Calculated properties

| Formula | Symmetry | Case | Method | Remark | Result |
|---|---|---|---|---|---|
| Co3CuAl2 | P4mm | - | optB88-vdW | - | enthalpy of formation -0.25 eV per atom |
| Y2Hf2O7 | C2/m | - | TM | doubtful: it includes the strain energy of another functional's geometry | enthalpy of formation -3.54 eV per atom |
| TiV4W | F-43m | - | r2SCAN | without LO-TO splitting | top zone-centre optical mode 386 cm^-1 |
| GeSnS2Se2 | Pm | - | rVV10 | - | frequency of the lowest Γ-point optical mode (negative values denote imaginary frequencies) 66.99 cm^-1 |
| In3GaAlP5 | Cm | - | PBEsol | without LO-TO splitting | top zone-centre optical mode 420 cm^-1 |
| tristrontium dibismuthide | P-3m1 | - | r2SCAN+D4 | doubtful: it includes the strain energy of another functional's geometry | enthalpy of formation -1.08 eV per atom |
| AlMg2O8Sc3 | R-3m | - | PET-MAD-S 1.6 (machine-learned potential) | - | average lattice thermal conductivity at room temperature 19.45 W/mK; lattice thermal conductivity perpendicular to the c axis at room temperature 19.67 W/mK; c-axis lattice thermal conductivity at room temperature 19.02 W/mK; directionally averaged lattice thermal conductivity at room temperature without isotope scattering 19.58 W/mK |
| BaF5Lu | P4/mmm | - | HLE16 | - | mean electronic dielectric constant ε_∞ 2.279; long-wavelength refractive index n_∞ averaged over polarisation directions 1.510; signed birefringence (n_ε − n_ω) -0.034 |
| MnSnN2 | I-42d | on the lattice of ZnSnN2 | PBEsol | without LO-TO splitting | top zone-centre optical mode 600 cm^-1 |
| LiZn2ScSe4 | I-42m | at 0.5 GPa | PBEsol0 | - | cell volume per atom 23.5 A^3/atom |
| alpha-oxygen (O) | - | - | LDA | - | frequency of the lowest Γ-point optical mode (negative values denote imaginary frequencies) 28.41 cm^-1 |
| Cu3In2Ni | P-3m1 | +1.2% equibiaxial strain in (10-10) | BLYP | - | cell volume per atom 16.0 A^3/atom |